Simulation summary

RaBa2Cl6 in Immm by PET-MAD, harmonic (on a structure that the potential relaxed and DFT didn't) => minimum optical mode frequency at Γ from a machine-learning force field (MLFF, imaginary modes negative) 48 cm^-1, highest Γ-point phonon frequency without LO-TO splitting (machine-learning potential) 188 cm^-1, lowest phonon frequency at cell-doubling wavevectors from a machine-learning potential (negative if imaginary) 33 cm^-1, MLIP minimum phonon frequency ω_min (negative if imaginary, otherwise 0) 0 cm^-1, highest phonon wavenumber calculated with a machine-learning force field 205 cm^-1, mean phonon frequency ⟨ω⟩ (MLIP) 114 cm^-1
Ce4U3O12 in P-3m1, no. 164 by PET-OMat, harmonic, on a structure that the potential relaxed and DFT didn't => minimum optical mode frequency at Γ from a machine-learning force field (MLFF, imaginary modes negative) 33 cm^-1, highest Γ-point phonon frequency without LO-TO splitting (machine-learning potential) 432 cm^-1, lowest phonon frequency at cell-doubling wavevectors from a machine-learning potential (negative if imaginary) 19 cm^-1, MLIP minimum phonon frequency ω_min (negative if imaginary, otherwise 0) 0 cm^-1, highest phonon wavenumber calculated with a machine-learning force field 461 cm^-1, mean phonon frequency ⟨ω⟩ (MLIP) 249 cm^-1
BaMg2P2 in I4/mmm, element: Ba by PET-MAD, harmonic (on a structure that the potential relaxed and DFT didn't) => minimum optical mode frequency at Γ from a machine-learning force field (MLFF, imaginary modes negative) 60 cm^-1, highest Γ-point phonon frequency without LO-TO splitting (machine-learning potential) 349 cm^-1, lowest phonon frequency at cell-doubling wavevectors from a machine-learning potential (negative if imaginary) 32 cm^-1, MLIP minimum phonon frequency ω_min (negative if imaginary, otherwise 0) 0 cm^-1, highest phonon wavenumber calculated with a machine-learning force field 392 cm^-1, mean phonon frequency ⟨ω⟩ (MLIP) 208 cm^-1
silver hexachlororhenate(IV) (Ag2ReCl6) in R-3, no. 148, element: Ag by PET-OMat, harmonic (on a structure that the potential relaxed and DFT didn't) => minimum optical mode frequency at Γ from a machine-learning force field (MLFF, imaginary modes negative) 11 cm^-1, highest Γ-point phonon frequency without LO-TO splitting (machine-learning potential) 317 cm^-1, lowest phonon frequency at cell-doubling wavevectors from a machine-learning potential (negative if imaginary) 6 cm^-1, MLIP minimum phonon frequency ω_min (negative if imaginary, otherwise 0) 0 cm^-1, highest phonon wavenumber calculated with a machine-learning force field 318 cm^-1, mean phonon frequency ⟨ω⟩ (MLIP) 138 cm^-1
rhenium oxide trichloride (ReOCl3) in C2/m, no. 12 by a learned potential, harmonic, on a structure that the potential relaxed and DFT didn't => minimum optical mode frequency at Γ from a machine-learning force field (MLFF, imaginary modes negative) 51 cm^-1, highest Γ-point phonon frequency without LO-TO splitting (machine-learning potential) 695 cm^-1, lowest phonon frequency at cell-doubling wavevectors from a machine-learning potential (negative if imaginary) 18 cm^-1, MLIP minimum phonon frequency ω_min (negative if imaginary, otherwise 0) 0 cm^-1, highest phonon wavenumber calculated with a machine-learning force field 718 cm^-1, mean phonon frequency ⟨ω⟩ (MLIP) 245 cm^-1
KNaHg2Cl6 in Pmc21 by PET-MAD, harmonic (on a structure that the potential relaxed and DFT didn't) => minimum optical mode frequency at Γ from a machine-learning force field (MLFF, imaginary modes negative) -9 cm^-1, highest Γ-point phonon frequency without LO-TO splitting (machine-learning potential) 320 cm^-1, lowest phonon frequency at cell-doubling wavevectors from a machine-learning potential (negative if imaginary) -17 cm^-1, MLIP minimum phonon frequency ω_min (negative if imaginary, otherwise 0) -17 cm^-1, highest phonon wavenumber calculated with a machine-learning force field 322 cm^-1
K4SeS2 in R-3m, no. 166 by a learned potential, harmonic, on a structure that the potential relaxed and DFT didn't => minimum optical mode frequency at Γ from a machine-learning force field (MLFF, imaginary modes negative) 11 cm^-1, highest Γ-point phonon frequency without LO-TO splitting (machine-learning potential) 248 cm^-1, lowest phonon frequency at cell-doubling wavevectors from a machine-learning potential (negative if imaginary) -71 cm^-1, MLIP minimum phonon frequency ω_min (negative if imaginary, otherwise 0) -71 cm^-1, highest phonon wavenumber calculated with a machine-learning force field 263 cm^-1
BaLa2O4 in P63/mmc, no. 194 by PET-MAD, harmonic (on a structure that the potential relaxed and DFT didn't) => minimum optical mode frequency at Γ from a machine-learning force field (MLFF, imaginary modes negative) 29 cm^-1, highest Γ-point phonon frequency without LO-TO splitting (machine-learning potential) 501 cm^-1, lowest phonon frequency at cell-doubling wavevectors from a machine-learning potential (negative if imaginary) 18 cm^-1, highest phonon wavenumber calculated with a machine-learning force field 523 cm^-1
Ce4Ni15Al5 in Cmmm, no. 65 by a learned potential, harmonic, on a structure that the potential relaxed and DFT didn't => minimum optical mode frequency at Γ from a machine-learning force field (MLFF, imaginary modes negative) 48 cm^-1, highest Γ-point phonon frequency without LO-TO splitting (machine-learning potential) 478 cm^-1, lowest phonon frequency at cell-doubling wavevectors from a machine-learning potential (negative if imaginary) 24 cm^-1, MLIP minimum phonon frequency ω_min (negative if imaginary, otherwise 0) 0 cm^-1, highest phonon wavenumber calculated with a machine-learning force field 484 cm^-1, mean phonon frequency ⟨ω⟩ (MLIP) 186 cm^-1
Ruddlesden–Popper dipotassium nickel tetrafluoride, element: Ni by PET-OMat, harmonic (on a structure that the potential relaxed and DFT didn't) => minimum optical mode frequency at Γ from a machine-learning force field (MLFF, imaginary modes negative) 106 cm^-1, highest Γ-point phonon frequency without LO-TO splitting (machine-learning potential) 414 cm^-1, lowest phonon frequency at cell-doubling wavevectors from a machine-learning potential (negative if imaginary) 45 cm^-1, MLIP minimum phonon frequency ω_min (negative if imaginary, otherwise 0) 0 cm^-1, highest phonon wavenumber calculated with a machine-learning force field 497 cm^-1, mean phonon frequency ⟨ω⟩ (MLIP) 202 cm^-1
KC9 in R-3m by PET-OMat, harmonic (on a structure that the potential relaxed and DFT didn't) => minimum optical mode frequency at Γ from a machine-learning force field (MLFF, imaginary modes negative) 71 cm^-1, highest Γ-point phonon frequency without LO-TO splitting (machine-learning potential) 1447 cm^-1, lowest phonon frequency at cell-doubling wavevectors from a machine-learning potential (negative if imaginary) -40 cm^-1, MLIP minimum phonon frequency ω_min (negative if imaginary, otherwise 0) -40 cm^-1, highest phonon wavenumber calculated with a machine-learning force field 1472 cm^-1
lanthanum oxide fluoride (LaOF) in F-43m, no. 216 by PET-MAD, harmonic (on a structure that the potential relaxed and DFT didn't) => minimum optical mode frequency at Γ from a machine-learning force field (MLFF, imaginary modes negative) 228 cm^-1, highest Γ-point phonon frequency without LO-TO splitting (machine-learning potential) 354 cm^-1, lowest phonon frequency at cell-doubling wavevectors from a machine-learning potential (negative if imaginary) 90 cm^-1, MLIP minimum phonon frequency ω_min (negative if imaginary, otherwise 0) 0 cm^-1, highest phonon wavenumber calculated with a machine-learning force field 464 cm^-1, mean phonon frequency ⟨ω⟩ (MLIP) 244 cm^-1